Simulation summary

CoNi3Al4 in P4/mmm, #123; r2SCAN; resistivity times mean free path along worst axis 23.3 ×10⁻¹⁶ Ω m²
Y2RuPt3Ge4 in P-4m2, #115; r2SCAN; resistivity times mean free path along worst axis 70.2 ×10⁻¹⁶ Ω m²
La12Ga6C in R-3, #148; r2SCAN; resistivity times mean free path along worst axis 55.1 ×10⁻¹⁶ Ω m²; spin polarisation of current 3 %
Hf2Ru3Ir3 in Pmmm, #47; r2SCAN; resistivity times mean free path along worst axis 8.35 ×10⁻¹⁶ Ω m²